At the r2SCAN+rVV10 level, LaYN2 [P4/nmm, tetragonal] shows a shear modulus of 73 GPa and a Young's modulus of 185 GPa.
At the HSEsol level, In3SbO7 [P-1] shows a calculated band gap of 2.76 eV.
According to r2SCAN+rVV10, NaBi2 [P-421m] has a density of 7.11 g/cm³, an energy above competing phases of 125 meV/atom, a cohesive energy of 2.21 eV/atom and a states at Fermi level of 0.48 per eV per atom.
At the r2SCAN+rVV10 level, TiZnAl17As19 [P1, triclinic] shows a formation energy of -0.57 eV/atom.
At the r²SCAN level, BePdSe2(1 0 0) surface [P4_2/mmc, tetragonal] shows a surface energy of 0.73 J/m2.
According to HSE, CuAlO(OH)2 [P21] has a calculated band gap of 3.38 eV.
At the r2SCAN+D4 level, Sb4Se3 [R-3m, rhombohedral] shows a formation energy of -0.18 eV/atom.
At the r²SCAN level, the (101) surface of AgHg2BS4 [I-42m] shows a surface energy of 0.30 J/m2.